First-principles data

Formula, Case, Method, Remark, Log10 of the rate constant of the reaction from the adsorbed state in s⁻¹ (250 °C)
a-SiO2 with a surface OH coverage of 4.1 per nm², "reaction Mo(CO)6 → Mo(CO)5* + CO at a full inhibitor layer of 1,2,4-triazole (bound by triazole + OH* → C2H2N3* + H2O; 3.4 per nm²), less one molecule per cell,, supercell area 1.45 nm², p_gas = 10 Pa", transition-state theory on HSE06-D3(BJ)//r2SCAN+rVV10, not checked against measurements; one patch of a glass that a learned potential made; the slab has a lower form; with estimated vibrations, -4.1
amorphous Si3N4 surface with 4.3 NH2 nm⁻² and 4.3 NH nm⁻², "reaction N-H* + WOCl4 → N-WCl4(OH)*, supercell area 1.16 nm², p_gas = 10 Pa", transition-state theory on rev-vdW-DF2//r2SCAN+rVV10, this method missed its lab check on sticking probabilities; includes a surface proton's move; its edge-sharing tetrahedra may be unusually reactive; one patch of a glass that a learned potential made; other bonds change too; the slab has a lower form, 0.9